DFT results

DFT (LDA) run on polar orthorhombic (Pca21) ZrO2 with Ti on 6.25% of the cation sites, stress-free, one quasi-random Zr30Ti2O64 cell (remark: not checked against measurements) finished: unit-cell parameter a = 5.201 Å, lattice constant b = 4.995 Å, lattice parameter c = 5.015 Å
RPBE on r2SCAN+rVV10 geometries run on In adatom on free-standing graphene with a H-passivated six-atom pore (one ring missing), one H on each of the 6 rim atoms (remark: the same calculation in r2SCAN+rVV10 missed its lab check) finished: −ΔE_ads at the most stable site, relative to the free atom = 0.52 eV, energy at the top of the pass-through barrier, relative to the atom far from the sheet = 1.80 eV, energy at the most stable site relative to an adatom on the pristine sheet = -0.16 eV, ΔETS for passing through the sheet (ref. adatom on pristine sheet) = 2.17 eV
DFT (r2SCAN) run on non-crystalline In–Ga–Zn oxide with [In]:[Ga]:[Zn] = 2:2:1, Ga atom (bonded to 4 O; 2.37 Å from the defect) at interstitial H (charge -1; as a hydroxyl; nearest metals Ga at 2.4 Å, In at 2.6 Å, In at 2.6 Å, In at 2.6 Å and In at 2.9 Å) (remark: not checked against measurements; a learned potential made the glass; it may ionize in a larger cell; metals trap two of the electrons, and in HSE06 such forms are almost never as stable as charge +1; without the cell's charged background, about 0.2 eV higher per unit of positive charge; with the core hole its sign may differ) finished: initial-state ΔBE(Ga 1s) vs. the Ga mean in the defect-free film = -0.41 eV, change in the atom's initial-state Ga 1s binding energy on introducing the defect = 0.12 eV
CCSD(T)//ωB97X-D3(BJ) run on gas-phase dissociative electron attachment e⁻ + SiMe(NC4H8) → Si(NC4H8) + CH3⁻, ligand: pyrrolidino (remark: not checked against measurements) finished: Eth (thermochemical, 0 K) = 3.02 eV
harmonic transition-state theory on optB88-vdW//rev-vdW-DF2 run on AlClI(ads) → AlI(ads) + Cl(ads) on NiAl(110) with mixed Al/Ni termination (remark: the same calculation in rev-vdW-DF2 missed its lab check on barriers) finished: log10 of the forward rate coefficient in s⁻¹ at 200 °C = 7.0, log10 of the forward rate coefficient in s⁻¹ at 300 °C = 7.9, log10 of the forward rate coefficient in s⁻¹ at 400 °C = 8.6, common logarithm of the rate constant of the back reaction in s⁻¹ per site, at 300 °C and unit coverages = 12.4
rev-vdW-DF2 on r2SCAN+rVV10 geometries run on Re adatom on free-standing graphene with a H-passivated six-atom pore (one ring missing), one H on each of the 6 rim atoms (remark: the same calculation in r2SCAN+rVV10 missed its lab check; a lower state that displaces an atom of the sheet isn't counted) finished: energy at the most stable site relative to an adatom on the pristine sheet = -0.50 eV
r2SCAN + harmonic transition-state theory run on O vacancy in the vicinity of the a-InGaZnO₄/a-HfO₂ interface, 2.4 Å into the amorphous InGaZnO4 from interface 1, total charge +2, reaction: H in the O vacancy + H on a nearby anion → the vacancy + H2 (remark: one path at one site in one model; only H's modes are counted; no tunnelling; not checked against measurements) finished: ratio of forward rate constants for H and D, kf(H)/kf(D), at 125 °C = 3.0, ratio of forward rate constants for H and D, kf(H)/kf(D), at 400 °C = 2.1, reverse H/D kinetic isotope effect at 125 °C = 1.8, reverse H/D kinetic isotope effect at 400 °C = 1.8
r2SCAN+rVV10 run on wurtzite AlN with Mg on 16.7% of the cation sites and Ti on 16.7% of the cation sites, (0001) film at +1% biaxial strain, one quasi-random Al32Mg8Ti8N48 cell (remark: this method missed its lab check) finished: electromechanical coupling coefficient k_t² = 16.9 %
r2SCAN+rVV10 run on pseudomorphic Au on Pt(110) (remark: this method missed its lab check on wetting; the slab's magnetism may be an artefact) finished: incremental formation energy per atom of layer 1 vs. unstrained bulk metal (negative values indicate wetting) = -0.49 eV, ΔE per atom for adding monolayer 2 from unstrained bulk metal = -0.06 eV, difference in surface energy between the 1 ML-covered and clean substrate, film atoms referenced to the bulk metal = -0.71 J m-2, cohesive energy per atom of the first monolayer on the substrate, including film–substrate bonding, vs. free atoms (positive = bound) = 4.30 eV
DFT-PBEsol run on tetragonal TiAl (No. 123), vacancies created by randomly removing Ti atoms, c = 5.9/100 per lattice site, or 12% relative to Ti sites only (remark: a cell changed shape, which a film might not allow) finished: root mean square deviation (RMSD) of atomic positions from the lattice sites = 0.07 Å, largest principal strain against the perfect crystal at equal volume (in any cell, uncertain by up to 2 points) = 3.3 %
rev-vdW-DF2 run on Hf(OEt)4 adsorbed on Ru(0001), with a quarter layer of O in hcp hollows (2×2), not dissociated, surface concentration 0.57E14 cm-2 finished: shortest bond from adsorbate Hf to surface Ru = 2.81 Å
HSE06-D3(BJ)//r2SCAN+rVV10 run on AlN(0001) (top-layer Al sites: 75% Al-OH, 25% Al-H₂O), etch step *Al + *OH + HBr(g) → *Al-Br + H2O(g) (HBr turning OH into H2O), simulation cell of 1.00 nm² (remark: not checked against measurements; a higher saddle may lie on the way; other bonds change too; the polar slab has an unscreened field; the saddle covers only a later part of the step; the saddle covers only part of the step; the saddle may be that of another motion; the surface is metastable, as it has a lower form) finished: Ea,rev (from adsorbed products) = 0.10 eV